Simulation summary

Within rev-vdW-DF2, the band of the scissor of CH2 bonded to C and O (3 modes per cell) at the reacting site after the step O-H* + Hf(OEt)4 → O-Hf(OEt)3* + EtOH on alpha-cristobalite SiO<sub>2</sub> (101) surface carrying 4.9 × 10¹⁴ single silanols/cm² (supercell cross-section 1.6 nm²) (remark: not checked against measurements; the product may have lower forms) is found to have an infrared intensity (per cell, field normal to the surface) of 2.1 km/mol. The band of the symmetric C-H stretch of CH3 bonded to N (the higher in wavenumber of 2 such; 2 modes per cell) at the reacting site after the step Hf(NEtMe)4 → Hf(NEtMe)3* + NEtMe* on bare Ge(100), with buckled dimers (p(2×2)) (1.3 nm² cell) was studied in rev-vdW-DF2 (remark: not checked against measurements; the product may have lower forms), where its infrared intensity (per cell, field normal to the surface) equals 12 km/mol. Within r2SCAN+rVV10, the band of the rock of CH3 bonded to N (the 2nd highest in wavenumber of 3 such; 3 modes per cell) at the reacting site after the step O-H* + Hf(NMe2)4 → O-Hf(NMe2)3* + HNMe2 on (111) surface of MgO, hydroxylated with 13.1 bridging OH per nm² (supercell cross-section 0.9 nm²) (remark: not checked against measurements; the product may have lower forms) is found to have an infrared intensity (per cell, field normal to the surface) of 5.7 km/mol. Within PBEsol, the band of the skeletal bend at Si bonded to Cl, two O and Si (mixed with the symmetric Si-Cl stretch of Cl bonded to Si; one mode per cell) at the reacting site after the step O-Si(SiCl3)Cl2* + H2O → O-Si(SiCl3)Cl(OH)* + HCl (earlier: Si2Cl6 binds at O-H and loses Cl as HCl; SiCl3 = trichlorosilyl) on InGaZnO<sub>4</sub> (amorphous, surface OH: 6.9 nm⁻²) (supercell cross-section 1.2 nm²) (remark: not checked against measurements; one small patch, and a learned potential made the glass; another conformer than in r2SCAN+rVV10; the product may have lower forms) is found to have an infrared intensity (per cell, field normal to the surface) of 13 km/mol. Within r2SCAN+rVV10, the band of the Si-H stretch of SiH bonded to Ge and two Si (one mode per cell) at the reacting site before the step H* + H* → H2(g) (at two bonded surface atoms (Ge-H and Ge-H)) on H-covered Si(110) (1.3 nm² cell) (remark: not checked against measurements) is found to have an infrared intensity (per cell, field normal to the surface) of 11 km/mol. Within rev-vdW-DF2, the band of the umbrella of CH3 bonded to N (mixed with the antisymmetric deformation of CH3 bonded to N; 7 modes per cell) at the reacting site after the step Hf(NMe2)4 → Hf(NMe2)3* + NMe2* on bare (10-10) surface of AlN (supercell cross-section 0.9 nm²) (remark: not checked against measurements; the product may have lower forms) is found to have an infrared intensity (per cell, field normal to the surface) of 2.4 km/mol. The band of the antisymmetric N-H stretch of hydrogen-bonded NH2 bonded to Si (one mode per cell) at the reacting site before the step N-H* + Hf(NMe2)4 → N-Hf(NMe2)3* + HNMe2 on a-Si<sub>3</sub>N<sub>4</sub> with NH<sub>2</sub> and NH surface densities of 4.3 and 4.3 nm⁻² (supercell cross-section 1.2 nm²) was studied in r2SCAN+rVV10 (remark: not checked against measurements; one small patch, and a learned potential made the glass), where its infrared intensity (per cell, field normal to the surface) equals 1.0 km/mol. Within r2SCAN+rVV10, the band of the antisymmetric deformation of CH3 bonded to N (the lower in wavenumber of 2 such; 2 modes per cell) at the reacting site before the step NMe2* → NMe* + CH3* (earlier: NMe2 is adsorbed alone) on Ru(0001) (clean) (supercell cross-section 1.0 nm²) (remark: not checked against measurements) is found to have an infrared intensity (per cell, field normal to the surface) of 0.0 km/mol. The band of the bend of OH bonded to Si (mixed with the Si-O stretch of OH bonded to Si; the lower in wavenumber of 2 such; one mode per cell) at the reacting site after the step O-H* + SiMe3(NMe2) → O-SiMe3* + HNMe2 on 4H-SiC(0001) slab with one OH adsorbed on every first-layer Si atom (supercell cross-section 1.0 nm²) was studied in PBEsol (remark: not checked against measurements; an idealized termination; the product may have lower forms; rough, from few k-points), where its infrared intensity (per cell, summed over both in-plane directions) equals 54 km/mol. Within PBEsol, the band of the Si-H stretch of SiH bonded to three Mo (one mode per cell) at the reacting site after the step SiH3(NiPr2) → SiH3* + NiPr2* on Mo(110) (clean) (supercell cross-section 1.1 nm²) (remark: not checked against measurements; the product may have lower forms) is found to have an infrared intensity (per cell, field normal to the surface) of 25 km/mol. Within PBEsol, the band of the antisymmetric C-H stretch of CH2 bonded to C and Si (mixed with the antisymmetric C-H stretch of CH3 bonded to C; one mode per cell) at the reacting site after the step O-H* + Si(nPr)Cl3 → O-Si(nPr)Cl2* + HCl on hydroxylated α-Al<sub>2</sub>O<sub>3</sub>(0001) surface with 15.3 bridging OH groups per nm² (supercell cross-section 1.4 nm²) (remark: not checked against measurements; the product may have lower forms; rough, from few k-points) is found to have an infrared intensity (per cell, summed over both in-plane directions) of 26 km/mol. Within rev-vdW-DF2, the band of the antisymmetric Hf-O stretch of O bonded to two Hf (one mode per cell) at the reacting site after the step O-HfCl3* + H2O → O-HfCl2(OH)* + HCl (earlier: HfCl4 binds at O-H and loses Cl as HCl) on HfO<sub>2</sub> (amorphous, surface OH: 6.7 nm⁻²) (supercell cross-section 1.2 nm²) (remark: not checked against measurements; one small patch, and a learned potential made the glass; the product may have lower forms) is found to have an infrared intensity (per cell, field normal to the surface) of 120 km/mol.